Calculated properties

InLa3Pd8 (R3m, no. 160)
functional: DFT-r2SCAN
ρ: 9.77 g/cm^3

Cs2O5PuRb (Immm, no. 71)
functional: DFT-r2SCAN
Pu–O nearest-neighbor distance: 1.93 Å
Cs–O nearest-neighbor distance: 3.03 Å
Rb–O nearest-neighbor distance: 3.18 Å

C11H15NO (P-1, no. 2)
functional: DFT-HSE06
computed direct band gap: 5.22 eV
computed SOC-corrected band gap: 5.02 eV

Cu6S8SiW (P6_3mc, no. 186)
functional: r2SCAN shifted to the HSE06 gap
refractive index in the long-wavelength limit: 2.65
ion-clamped dielectric constant: 7.02
real part of the complex refractive index at 589 nm: 2.96
birefringence in the long-wavelength limit: 0.010
optical birefringence at 589 nm: 0.003
direct optical absorption onset E_onset at 1 μm⁻¹: 2.29 eV

Ga4Sr3Zn4 (Immm, no. 71)
functional: DFT-r2SCAN
E_f: -0.42 eV/atom

Ca2P3Pt7Sc (I-4m2, no. 119)
functional: DFT-r2SCAN
modulus of rigidity: 59.9 GPa
tensile modulus: 160 GPa
Poisson's ratio (μ): 0.34
ρ: 11.9 g/cm^3
bulk modulus B: 162 GPa
Ranganathan–Ostoja-Starzewski anisotropy index: 0.03

Ba3W2O9 (R-3c)
functional: DFT-r2SCAN
bulk modulus B: 77 GPa

C11H11N3O2S (P-1)
functional: r2SCAN+rVV10
computed direct band gap: 3.47 eV

AgH3C5O3S (P-1, no. 2)
functional: DFT-r2SCAN
electron density-of-states effective mass: 5.5 m_e
conduction band effective density of states Nc at 300 K: 3.2e+20 cm^-3
E_CB2 − E_CB1: 0.77 eV
hole effective mass: 3.0 m_e
m*_DOS,h: 3.7 m_e
300 K effective density of valence-band states NV: 1.8e+20 cm^-3

Ba3CaS6Sr2 (C2/m, no. 12)
functional: r2SCAN+rVV10
B/G: 1.65
longitudinal sound velocity vL: 4.86 km/s
transverse sound velocity: 2.81 km/s
average sound velocity: 3.12 km/s
θ_Debye: 302 K
lower limit of lattice thermal conductivity: 0.62 W m-1 K-1

N4Na2PTa (I-4, no. 82)
functional: r2SCAN shifted to the HSE06 gap
refractive index in the long-wavelength limit: 2.11
ion-clamped dielectric constant: 4.45
real part of the complex refractive index at 589 nm: 2.18
birefringence in the long-wavelength limit: 0.019
optical birefringence at 589 nm: 0.020
V-number: 23

Zr2Zn16Al (R3m)
functional: DFT-r2SCAN
plasma frequency: 3.83 eV
rms band velocity at the Fermi level: 5.99 ×10⁵ m/s
electrical resistivity times electron MFP: 21.2 ×10⁻¹⁶ Ω m²
ωp,min: 3.64 eV
maximum Drude plasma frequency: 4.19 eV
resistivity–mean free path product along the best axis: 19.1 ×10⁻¹⁶ Ω m²

CLa4O3 (P2/c, no. 13)
functional: DFT-r2SCAN
plasma frequency: 4.40 eV
rms band velocity at the Fermi level: 6.57 ×10⁵ m/s
electrical resistivity times electron MFP: 17.4 ×10⁻¹⁶ Ω m²
ωp,min: 4.08 eV
maximum Drude plasma frequency: 4.59 eV
resistivity–mean free path product along the best axis: 16.3 ×10⁻¹⁶ Ω m²

Ni4PdPt (Pmmm, no. 47)
functional: DFT-r2SCAN
magnetic moment at the Pd site: 0.30 μB
magnetic moment at the Pt site: 0.38 μB

KTiCl3 (P1)
functional: r2SCAN+U+rVV10
Ti–Cl nearest-neighbor distance: 2.53 Å
K–Cl nearest-neighbor distance: 3.14 Å

Sr3Au4As2 (C2/m)
functional: r2SCAN+rVV10
Fermi-level density of states g(EF) in the presence of SOC: 0.20 per eV per atom